DFT results

crystal & symmetry & system & method & remark & surface formation energy [J m⁻²] \\
\hline
Y2Fe3Al & P63/mmc & (10-10) surface, 4.5 Å film & r2SCAN meta-GGA & - & 1.17 \\
OsTe2 & Pnnm & (100) surface, 21.1 Å film & MS-PBEl & doubtful: it includes the strain energy of another functional's geometry & 1.67 \\
(110)-oriented SrAuAs surface & I41md, tetragonal & slab thickness = 6.2 Å & PET-OMAD-S (machine-learned potential) & - & 0.64 \\
(100)-oriented YPdBC surface & P4/nmm, tetragonal & slab thickness = 7.4 Å & HSE06 hybrid DFT & doubtful: it includes the strain energy of another functional's geometry & 1.77 \\
(11-20)-oriented BaSn2Te3 surface & P-3m1, trigonal & slab thickness = 9.2 Å & mBEEF & doubtful: it includes the strain energy of another functional's geometry & 0.21 \\
(11-20)-oriented Ti2V2C3N surface & R-3m, rhombohedral & slab thickness = 5.9 Å & SevenNet-l3i5 (machine-learned potential) & - & 2.89 \\
(110)-oriented MoCu surface & P4/mmm, tetragonal & slab thickness = 7.2 Å & HSE06 hybrid DFT & doubtful: it includes the strain energy of another functional's geometry & 2.14 \\
TaW5 & C2/m & (110) surface, 6.0 Å film & r²SCAN+SOC & doubtful: it includes the strain energy of another functional's geometry & 4.04 \\
(010)-oriented Ti4CoAl3 surface & Cm, monoclinic & slab thickness = 6.0 Å & DFT (PBEsol) & - & 1.94 \\
(010)-oriented Ca6PdAu5 surface & Cmmm, orthorhombic & slab thickness = 22.6 Å & r2SCAN meta-GGA & - & 0.71 \\
CrB-type ScSi & Cmcm & (100) surface, 7.9 Å film & HSE06 hybrid DFT & doubtful: it includes the strain energy of another functional's geometry & 1.98 \\
(110)-oriented Pd8ZnIn2 surface & C2/m, monoclinic & slab thickness = 11.7 Å & WC & doubtful: it includes the strain energy of another functional's geometry & 1.79 \\